Computed values

compound	system	theory	remark	ΔE_B(Si 2p) relative to the same atom in the defect-free system [eV]
SiO₂/Si(110)	Si atom (bonded to 1 H at 1.60 Å, 1 O at 1.63 Å and 2 Si at 2.33 to 2.34 Å; bonded to the added H; 0.4 Å into the Si from the interface) at interstitial H (charge +1; 1.4 Å into the Si from the interface) in a stack	HSE06 ΔSCF	atoms' shifts narrowly missed their lab check; one small model of the interface; the frozen core made Si's shifts 12% too large in test molecules	1.03